Calculated properties

When Mg_2/InP(110) (clean surface) (lowest-energy structure found, unreacted with the surface) is calculated with DFT-PBEsol (remark: the same calculation in r2SCAN+rVV10 missed its lab check; the flat form isn't level), the energy per atom relative to the bulk metal is 0.26 eV and the binding energy per atom against free atoms (positive if bound) is 1.45 eV.

We ran HSE06-D3(BJ) on the band of the bend of OH bonded to Si (3 modes per cell) at the reacting site before the step O-H* + HfCl4 → O-HfCl3* + HCl on β-Si3N4(0001) surface terminated with 6.0 OH and 6.0 NH per nm² (slab model with a cell area of 1.5 nm²) (remark: such values missed their lab check in r2SCAN+rVV10) and found that its harmonic wavenumber (intensity-weighted mean) is 1003 cm-1.

When H_i defect in amorphous In-Sn oxide, cation ratio In:Sn = 5:1 (site mean) is calculated with HISS (remark: a learned potential made the glass; not checked against measurements; in r2SCAN it would probably ionise first at most sites; a larger cell would probably lower r2SCAN's barrier at some sites), the lowest single-hop barrier (charge -1, H moves among the metals) is 0.94 eV.

We ran DFT-PBEsol on interstitial Cr (Cr_{i}) in c-boron nitride (neutral charge state) (remark: from a small supercell, whose images affect the defect strongly; rough, as a distortion around the defect is nearly unstable) and found that its stretching force constant between Cr and N (the 6th nearest N) is 15.6 eV/Å².

We ran DFT (r2SCAN) on the Sr-Cl pair (Sr_{Zr}–Cl_{O}) in monoclinic zirconium(IV) oxide (P21/c) (charge +3, on the O site with 3 Zr at 2.05 to 2.16 Å, atom: O with 1 Cl at 1.71 Å, 2 Zr at 2.17 to 2.39 Å and 1 Sr at 2.36 Å, 1.7 Å from the defect) and found that its Bader charge of O (ground state) is -0.97 e and its change in the Bader charge of O (from the perfect crystal) is 0.33 e.

When Zn substituting for Al (Zn_{Al}) in cubic OsAl (Pm-3m) (rich limits from the elemental reference phases or the onset of spontaneous vacancy formation, neglecting secondary compound phases) is calculated with DFT (r2SCAN) (remark: not checked against measurements), the solution energy (Os-rich, Zn from bulk Zn) is 0.94 eV and the solution energy (Al-rich, Zn from bulk Zn) is 1.82 eV.

We ran HSE06 on r²SCAN geometries on an O atom (bonded to 4 In at 2.11 to 2.36 Å) in amorphous In-Zn oxide (In:Zn = 5:1) (defect-free, quenched sample 3) (remark: such values missed their lab check; a learned potential made the glass) and found that its quadrupole coupling C_Q of ¹⁷O is 2.15 MHz.

We ran PBEsol on r²SCAN geometries on V in solid solution in cubic ruthenium monoaluminide (Pm-3m) (rich limits from the elemental reference phases or the onset of spontaneous vacancy formation, neglecting secondary compound phases) (remark: the same calculation in r2SCAN missed its lab check; this route is in doubt) and found that its equilibrium activation energy of diffusion by Ru vacancies, from its most stable site (Ru-rich) is 5.46 eV, its equilibrium activation energy of diffusion by Al vacancies, from its most stable site (Ru-rich) is 6.15 eV, its equilibrium activation energy of diffusion by Ru vacancies, from its most stable site (Al-rich) is 2.17 eV and its equilibrium activation energy of diffusion by Al vacancies, from its most stable site (Al-rich) is 7.87 eV.

When CH3OH* decomposition to CH3O* and H* on the (211) face of rhodium carrying 1.7 acetylacetonate groups per square nanometer (1.78 nm² cell, acac: acetylacetonate) is calculated with harmonic transition-state theory on r²SCAN+rVV10//rev-vdW-DF2 (remark: the same calculation in rev-vdW-DF2 missed its lab check on clean surfaces' barriers; the barrier may be too high, as the path starts above the reactants' lowest state; the slab's lower magnetic state isn't used), the log10 of the forward rate constant in s⁻¹ (200 °C) is 6.5, the log10 of the forward rate constant in s⁻¹ (300 °C) is 7.7, the log10 of the forward rate constant in s⁻¹ (400 °C) is 8.6 and the log10 of the backward rate constant in s⁻¹ (300 °C, per site at unit coverages) is 3.3.

We ran binary-encounter-Bethe (BEB) theory on G0W0 levels//ωB97X-D3(BJ) on gaseous SbH2F (name: fluorodihydridoantimony) (remark: not checked against measurements) and found that its total electron-impact ionization cross section at 100 eV is 5.98 Å², its total electron-impact ionization cross section at 200 eV is 4.78 Å², its total electron-impact ionization cross section at 500 eV is 2.83 Å² and its total electron-impact ionization cross section at 1000 eV is 1.72 Å².

When the etch step (*O)2SiF2 + HCl(g) + NH3(g) → (*O)SiClF2 + *OH + NH3(g) (HCl breaking the Si-O back bond, with NH3 as the proton's relay) on hydroxylated α-quartz SiO2(0001) (9.7 geminal silanols/nm²) (lateral cell size: 1.44 nm²) is calculated with rev-vdW-DF2//r²SCAN+rVV10 (remark: r2SCAN+rVV10 missed its lab check on barriers; a higher saddle may lie on the way; the saddle covers only a later part of the step), the transition-state energy (relative to the separated reactants) is 0.29 eV.

We ran optB88-vdW//rev-vdW-DF2 on SiH3* on Ni/Si-terminated NiSi(111) precovered with 1.7 CH2CHCH2/nm² (periodic surface cell of 1.16 square nanometres) (remark: the same calculation in rev-vdW-DF2 missed its lab check on clean surfaces) and found that its formation energy (against SiH4(g) and H2(g)) is -0.89 eV and its change in adsorption energy from the clean surface (positive if weaker) is -0.01 eV.

When Sc at the Σ17 (530)[001] symmetric tilt grain boundary in bcc Mo (substituting for Mo 3.6 Å from the boundary plane, one solute atom per 0.87 nm²) is calculated with DFT (r2SCAN) (remark: this method missed its lab check), the segregation energy from a substitutional site in bulk Mo (negative if bound) is 0.25 eV.

When ring fragment cyclo[C(CHCH2)CCHCHCH] adsorbed on the Al-terminated NiAl(100) facet is calculated with optB88-vdW//rev-vdW-DF2 (remark: the same calculation in rev-vdW-DF2 missed its lab check), the formation energy (against CH4(g) and H2(g)) is 5.75 eV.

When a-InGaZnO (In:Ga:Zn = 2:2:1) with one O atom replaced by F (at the position of a host O atom formerly bound to In (2.05 Å), In (2.07 Å) and In (2.14 Å)) is calculated with HISS (remark: a learned potential made the glass; not checked against measurements; one site in one model; one of its charges may have a lower form; includes a lasting rearrangement of the glass), the transition level below conduction band (+1/-1) is -0.71 eV.

We ran DFT-PBEsol on the band of the symmetric C-H stretch of CH3 bonded to N (the higher in wavenumber of 2 such; 2 modes per cell) at the reacting site after the step SiMe2(NMe2)2 → SiMe2(NMe2)* + NMe2* on adsorbate-free monoclinic HfO2(-111) (slab model with a cell area of 1.3 nm²) (remark: such values missed their lab check in r2SCAN+rVV10; the product may have lower forms) and found that its harmonic wavenumber (intensity-weighted mean) is 2916 cm-1.